First-principles data

formula  case  theory  remark  change in vacuum level on surface modification, aligned to the potential in the slab interior [eV]
previously adsorbate-free (-111) face of monoclinic-phase HfO2 in which 10.7 oxygen atoms per nm² have been exchanged for sulfur  surface area of 1.31 nm² per cell  rev-vdW-DF2//r2SCAN+rVV10  a rebuilt layer, which a real surface needn't reach  1.04